An inhibitor layer of 1,2-ethanedithiol (bound by ethanedithiol + NH2* → C2H5S2* + NH3) on amorphous Si₃N₄ with 4.3×10¹⁴ cm⁻² NH₂ and 4.3×10¹⁴ cm⁻² NH (surface cell area 1.16 nm²) was studied in HSE06-D3(BJ)//r²SCAN+rVV10 (remark: r2SCAN+rVV10 missed its lab check on layers' densities and losses; one patch of a glass that a learned potential made; the slab has a lower form; this layer may not form), where its saturation coverage, until sites run out or further molecules gain over 0.6 eV less than the first equals 3.4 molecules per nm².

the removal of SiH₃ from gaseous Rh(SiH₃)(CO)₃ to leave Rh(CO)₃ was studied in r²SCAN-D4//ωB97X-D3(BJ) (remark: not checked against measurements), where its BDE at 0 K equals 2.70 eV.

Within r²SCAN, the hexagonal stacking inclusion, four layers thick, on (111) in boron nitride in No. 216 (upper and lower faces combined) (remark: not checked against measurements) is found to have a fault energy per unit area of 434 mJ/m² and an unrelaxed fault energy of 469 mJ/m².

Ru diffusion via vacancies in vanadium aluminium carbide in No. 194 (substitutional on the Al site, paired with V_Al) was studied in r²SCAN, where its magnetic moment of Ru in the lowest-energy state equals 0.0 μB, its relaxation volume in the lowest-energy state equals -1.1 Å³, its shortest Ru-V distance in the lowest-energy state equals 2.71 Å and its shortest Ru-Al distance in the lowest-energy state equals 2.80 Å.

Within rev-vdW-DF2//r²SCAN+rVV10, the reaction AlMe2(OiPr) → AlMe(OiPr)* + Me* (AlMe2(OiPr) = isopropoxodimethylaluminium) on a-HfO₂ with a surface OH coverage of 6.7 per nm² (surface cell area 1.19 nm²) (remark: r2SCAN+rVV10 missed its lab check on barriers; includes a rearrangement of the surface; one patch of a glass that a learned potential made) is found to have an activation energy from the adsorbed state of 0.85 eV.

Within PBE0-D3(BJ)/SMD//B3LYP-D4, the aqueous oxidation of the Si-Si bond of SiH2-SiH2 in the ring SiH2(SiH2)3 (a cluster model of amorphous silicon) by HO2⁻ (3 further explicit waters, etchant at 1 mol/L, a second alternative to the lowest path found, multistep oxidation) (remark: this method missed its lab check) is found to have an effective activation Gibbs energy at 25 °C (maximum rise above the lowest preceding minimum, reactants included) of 41.0 kJ mol⁻¹.

Within ωB97X-D3(BJ), gaseous Ru(EtCp)Me(CO)2⁺ (doublet, cation of: dicarbonyl(ethylcyclopentadienyl)(methyl)ruthenium) is found to have a q_Hirshfeld(Ru) of 0.43 e, a Hirshfeld partial charge on the C5H4Et ligand of 0.38 e, a Hirshfeld (stockholder) charge of the coordinated methyl group of -0.04 e, a Hirshfeld charge on each CO ligand of 0.11 e, a Hirshfeld spin population on the Ru atom of 0.63 and a Hirshfeld spin population on the ethylcyclopentadienyl ligand of 0.18.

Cl diffusion along the Σ3 (112)[1-10] symmetric tilt grain boundary in bcc Mo was studied in RPBE (remark: the same calculation in r2SCAN missed its lab check), where its activation energy for diffusion along [11̄0] (including any defect formation energy) equals 2.44 eV, its activation energy for diffusion along [111̄] (including any defect formation energy) equals 2.44 eV, its activation energy difference relative to bulk diffusion, along the easiest direction equals -0.56 eV and its segregation-corrected activation energy difference, Qgb + E_seg − Q_bulk (easiest direction) equals -1.11 eV.

The reaction O-[C4H12NSi]* + Ru(EtCp)(NC4H4) → O-Ru(NC4H4)* + [C4H12NSi]EtCp (Ru(EtCp)(NC4H4) = (ethylcyclopentadienyl)(pyrrolyl)ruthenium) at a full inhibitor layer of bis(dimethylamino)dimethylsilane (bound by SiMe2(NMe2)2 + H* → SiC4H12N* + C2H7N; 2.1 per nm²), less one molecule per cell, on a-SiO₂ with a surface OH coverage of 4.1 per nm² (surface cell area 1.45 nm²) was studied in optB88-vdW//r²SCAN+rVV10 (remark: not checked against measurements; from a constrained structure, not a true saddle; one patch of a glass that a learned potential made; the reference layer relaxed to a lower form; the slab has a lower form), where its TS energy relative to separated reactants equals 3.58 eV and its activation energy from the adsorbed state equals 4.95 eV.

the elementary step ZnF₂* + * → ZnF* + F* on W(110) was studied in harmonic transition-state theory on RPBE//rev-vdW-DF2 (remark: an adsorbate has partly split; no saddle, as the path falls straight to the products), where its log10(k1/s⁻¹), forward step, T = 200 °C equals 10.3, its log10(k1/s⁻¹), forward step, T = 300 °C equals 10.6 and its log10(k1/s⁻¹), forward step, T = 400 °C equals 10.8.

Within harmonic transition-state theory on optB88-vdW//rev-vdW-DF2, the reaction Al(N(CH3)2)2* + TaI5* → Al(N(CH3)2)2I* + TaI4* on Al-terminated Al3Ta(110) (remark: the same calculation in rev-vdW-DF2 missed its lab check on barriers) is found to have a base-10 logarithm of the per-site forward rate constant in s⁻¹ at 200 °C and unit coverages of 13.0, a base-10 logarithm of the per-site forward rate constant in s⁻¹ at 300 °C and unit coverages of 13.0, a base-10 logarithm of the per-site forward rate constant in s⁻¹ at 400 °C and unit coverages of 12.9 and a log10 of the reverse reaction rate per site in s⁻¹ at unit coverages and 300 °C of -2.2.

Within RPBE//r²SCAN+rVV10, the reaction O(surface) + 2 HF(g) → 2 F(surface) + H2O(g) on initially bare monoclinic ZrO2(-111), after replacing 10.5 O per nm² by 2 F each (1.33 nm² cell) (remark: not checked against measurements; a rebuilt layer, which a real surface needn't reach) is found to have an integral reaction energy at this coverage, averaged from zero coverage of -1.17 eV and an average reaction energy from 6.8 per nm² to this coverage of -0.91 eV.

Within DD-r²SCAN, the C-B pair (Cᵢ–B_Si) in diamond cubic elemental silicon (ground-state configuration in each charge state) is found to have a charge-state transition level (0/-) referenced to the VBM of 1.08 eV, a pressure coefficient of the (0/-1) transition level relative to the valence band maximum of -12 meV/GPa and a pressure coefficient of EC − ε(0/-1) of -5 meV/GPa.

Within r²SCAN, a Zn atom (neighbours O at 2.04, 2.05, 2.05, 2.07 and 2.23 Å; nearest metal In at 3.20 Å) in amorphous oxide with a metal composition of In:Ga:Zn = 5:1:3 (non-defective cell, melt-quench realization 2) (remark: not checked against measurements; a learned potential made the glass) is found to have an initial-state chemical shift of the Zn 1s binding energy from its mean in the defect-free film of -0.31 eV.

an isolated pair of neutral Cl and K atoms (lowest electronic state found, positive if the K end is positive) was studied in scalar-relativistic r²SCAN, where its dipole moment at R = 0.15 Å equals -0.65 D, its dipole moment at R = 0.2 Å equals 0.22 D, its dipole moment at R = 0.25 Å equals -0.62 D, its dipole moment at R = 0.3 Å equals 0.33 D, its dipole moment at R = 0.35 Å equals 5.08 D and its dipole moment at R = 0.4 Å equals 3.84 D.

Within harmonic transition-state theory on r²SCAN+rVV10//rev-vdW-DF2, the reaction cyclo[C(CHCH2)CHCHCHCH]* + O* → cyclo[C(CHCH)CHCHCHCH]* + OH* on Ir(111) (remark: the same calculation in rev-vdW-DF2 missed its lab check on barriers) is found to have a base-10 logarithm of the per-site forward rate constant in s⁻¹ at 200 °C and unit coverages of -2.7, a base-10 logarithm of the per-site forward rate constant in s⁻¹ at 300 °C and unit coverages of 0.1, a base-10 logarithm of the per-site forward rate constant in s⁻¹ at 400 °C and unit coverages of 2.0 and a log10 of the reverse reaction rate per site in s⁻¹ at unit coverages and 300 °C of 1.7.

Within DD-RSH-CAM, a Zn-for-Si substitution (ZnSi) in sinoite (disilicon dinitride oxide) is found to have a shortest Zn–O separation, defect charge +4 of 1.87 Å, a Zn displacement from the ideal lattice site, charge state +4 of 2.12 Å, a shortest Zn–O separation, defect charge +2 of 1.78 Å, a Zn displacement from the ideal lattice site, charge state +2 of 1.34 Å, a shortest Zn–O separation, defect charge +1 of 1.79 Å and a Zn displacement from the ideal lattice site, charge state +1 of 0.20 Å.

Within optB88-vdW//rev-vdW-DF2, the elementary step CF₂O* + * → CF₂* + O* on Co(0001) (remark: the same calculation in rev-vdW-DF2 missed its lab check) is found to have an intrinsic activation energy of the surface step, from the adsorbed reactant of 0.65 eV and an apparent activation energy relative to the gas-phase reactant of 0.09 eV.

S-substituted amorphous InGaZnO₄ (0.9 O/nm² replaced, initially bare surface) (1.16 nm² supercell) was studied in r²SCAN+rVV10 (remark: one patch of a glass that a learned potential made), where its shift of the vacuum level from the unmodified surface, relative to the potential deep in the slab equals 0.09 eV.

an isolated pair of neutral V and Zn atoms (lowest electronic state found, relative to the separate atoms) was studied in scalar-relativistic LDA (remark: not checked against measurements), where its interaction energy ΔE_int at 1.2 Å equals 33.88 eV, its interaction energy ΔE_int at 1.3 Å equals 21.79 eV, its interaction energy ΔE_int at 1.4 Å equals 14.10 eV, its interaction energy ΔE_int at 1.5 Å equals 9.097 eV, its interaction energy ΔE_int at 1.6 Å equals 5.773 eV and its interaction energy ΔE_int at 1.8 Å equals 2.010 eV.

Within PBEsol ΔSCF on r²SCAN+rVV10 geometries, a Cl atom (bonded to Ti; one of 4 alike) of gaseous titanium tetrachloride (TiCl4) (single molecule in vacuum) is found to have a Cl 2p3/2 binding energy (referenced to the vacuum level, calibrated to one measured line) of 206.03 eV and a Cl 2p3/2 core-level shift (CLS) from the line of Cl bound to H in gas-phase HCl of -1.36 eV.

Within PBE0-D3(BJ)//ωB97X-D3(BJ), the gas-phase dissociative ionization e⁻ + Ga(NCO)2 → Ga(NCO)⁺ + NCO + 2 e⁻ (remark: not checked against measurements) is found to have a 0 K thermochemical threshold energy of 11.82 eV.

Tetrakis(ethylmethylamido)hafnium adsorbed on a full inhibitor layer of butanal (bound by butanal → C4H7O* + ½ H2; 3.8 per nm²), less one molecule per cell, on bare Ru(0001) (1.57 nm² cell) was studied in transition-state theory on rev-vdW-DF2//r²SCAN+rVV10 (remark: not checked against measurements; with estimated vibrations), where its Arrhenius Ea for molecular desorption at 250 °C equals 0.85 eV, its log10 k_des (k_des in s⁻¹) for desorption of the intact molecule at 150 °C equals 10.2 and its log10 k_des (k_des in s⁻¹) for desorption of the intact molecule at 250 °C equals 12.2.

the gas-phase ion-pair formation e⁻ + GeH2(OH2) → GeH(OH2)⁺ + H⁻ + e⁻ was studied in ωB97M-V//ωB97X-D3(BJ) (remark: not checked against measurements), where its 0 K thermochemical threshold energy equals 8.59 eV.

Within r²SCAN, an O atom (of a hydroxyl; neighbours Zn at 2.04 Å (which has 4 O), In at 2.19 Å (6 O), In at 2.33 Å (5 O); H at 0.986 Å; 0.99 Å from the defect) at interstitial H (charge -1; as a hydroxyl; nearest metals Zn at 2.5 Å, In at 2.7 Å, Ga at 2.8 Å, In at 2.8 Å and In at 3.0 Å) in amorphous oxide with a metal composition of In:Ga:Zn = 1:3:2 (remark: not checked against measurements; a learned potential made the glass; metals trap two of the electrons, and in HSE06 such forms are almost never as stable as charge +1; includes a lasting rearrangement of the glass; without the cell's charged background, about 0.2 eV higher per unit of positive charge; with the core hole its sign may differ) is found to have an initial-state chemical shift of the O 1s binding energy from its mean in the defect-free film of 0.73 eV and a defect-induced initial-state shift in the O 1s binding energy of the same atom of 0.84 eV.

the reaction C6H6* → cyclo[CCHCHCHCHCH]* + H* on Si-terminated C54-TiSi2(111) precovered with 18.4 Si per nm² (supercell area of 1.36 nm²) was studied in rev-vdW-DF2 (remark: this method missed its lab check on clean surfaces' barriers; the surface itself rearranges; the layer rearranges into a lower form than its reference; an adsorbed state may be short-lived; the layer is metastable; only an estimate, as no saddle converged), where its intrinsic activation energy of the surface step, from the adsorbed reactant equals 0.70 eV and its reverse barrier height, Eb,rev, from products at infinite separation on the surface equals 1.92 eV.

BaTiO₃ with the perovskite structure (fully relaxed, space group R3m, pseudocubic a ≤ b ≤ c, single-domain response at constant strain, 0 K) was studied in PBEsol (remark: the same calculation in r2SCAN+rVV10 missed its lab check; the cell is polar, so this may be a frozen ferroelectric's response), where its b-axis large-signal dielectric constant κ for a ±1 MV/cm field swing equals 66.4, its P_ind along b (E = 1 MV/cm, stiffer sense) equals 4.20 μC/cm2, its Wst (1 MV/cm, E ∥ b, stiffer sense) equals 2.00 J/cm³, its b-axis polarization induced by a 1 MV/cm field of the softer polarity equals 7.39 μC/cm2 and its energy-storage density W at E = 1 MV/cm (E ∥ b, softer polarity) equals 4.32 J/cm³.

the CN adsorbate layer on the N termination of ε-TaN(101̄1) (supercell area of 1.12 nm²) was studied in rev-vdW-DF2, where its surface work function at 4.5 adsorbates/nm² equals 5.73 eV, its mean Bader charge per adsorbate at 4.5 per nm² equals -0.97 e, its surface work function at 5.4 adsorbates/nm² equals 6.00 eV, its mean Bader charge per adsorbate at 5.4 per nm² equals -0.89 e, its surface work function at 7.1 adsorbates/nm² equals 6.80 eV and its mean Bader charge per adsorbate at 7.1 per nm² equals -0.61 e.

initially bare Al(111), after adsorbing 7.3 Br per nm² (0.83 nm² cell) was studied in r²SCAN+rVV10 (remark: a rebuilt layer, which a real surface needn't reach; this method missed its lab check on level shifts), where its work function equals 5.69 eV and its work function change relative to the unmodified surface equals 1.50 eV.

SiBr₄ + SiH₂ → SiH₂BrSiBr₃ (insertion, gas phase) was studied in transition-state theory with Eckart tunneling on r²SCAN-D4//ωB97X-D3(BJ) (remark: the same calculation in ωB97M-V missed its lab check on rates; overstated, as the saddle lies below the reactants; may be far slower at low pressure), where its log10 of the high-pressure-limit rate constant (cm³ molecule⁻¹ s⁻¹) at 100 °C equals -9.8, its log10 of the high-pressure-limit rate constant (cm³ molecule⁻¹ s⁻¹) at 200 °C equals -10.4, its log10 of the high-pressure-limit rate constant (cm³ molecule⁻¹ s⁻¹) at 300 °C equals -10.9 and its log10 of the high-pressure-limit rate constant (cm³ molecule⁻¹ s⁻¹) at 400 °C equals -11.2.

Within B2GP-PLYP-D3(BJ)//ωB97X-D3(BJ), the gas-phase dissociation Si(nBu)Cl3 → SiCl3 + nBu (remark: not checked against measurements) is found to have a BDE at 0 K of 3.86 eV.

Within a collision-limit estimate on PBE0-D3(BJ), the gas-phase reaction Mo(nPr)Cl5 → MoCl5 + nPr (remark: not checked against measurements; at the collision or kT/h limit) is found to have a log10 of the upper limit to the high-pressure-limit rate constant (s⁻¹) at 200 °C of 13.0 and a log10 of the upper limit to the high-pressure-limit rate constant (s⁻¹) at 300 °C of 13.1.